Computed values

ZrS2Br2 (C2/m, no. 12), sheet, 2-layer slab
functional: LDA
EA: 4.73 eV

Be2SnGeP4 (I-4, no. 82), (100) slab, 5.3 Å thin film
functional: PBEsol
remark: doubtful: the cells may differ in a second way, such as a distortion that only some of them made, so their differences needn't come from the stated change
EA: 4.50 eV

Ca2MgS3 (P-3m1, no. 164), (10-10) slab, 10.1 Å thin film
functional: MS0
EA: 2.90 eV

AcZnAsO (P4/nmm), (100) surface, 8.3 Å film
functional: r²SCAN
EA: 2.37 eV

AuO (I41/a, no. 88), (110) slab, 7.2 Å thin film
functional: r²SCAN
EA: 6.18 eV

MgSn7O8 (Amm2, no. 38), sheet, 2-layer slab
functional: rev-vdW-DF2
remark: doubtful
EA: 3.03 eV

pyrite-type palladium pernitride, (001) slab, 9.7 Å thin film
functional: HSE06
EA: 4.07 eV

Cd4ZnSe2Te3 (Imm2, no. 44), (010) slab, 4.4 Å thin film
functional: optB88-vdW
EA: 3.69 eV